First-principles data

According to HSE06 (partly with r2SCAN force constants) + T-matrix and Boltzmann transport, a B_i center in indium gallium zinc oxide (ZnInGaO4) [R3m] (ordered model, charge +3, no free-carrier scattering, averaged over directions) (remark: the same calculation in r2SCAN missed its lab check on dopants that give free carriers; the defect's scattering is probably a little low; the real, disordered material conducts heat much less well) has a threshold defect concentration (lowering the lattice thermal conductivity at 300 K by 10%) of 9e+18 cm⁻³ and a threshold defect concentration (lowering the lattice thermal conductivity at 300 K by 50%) of 1.7e+20 cm⁻³.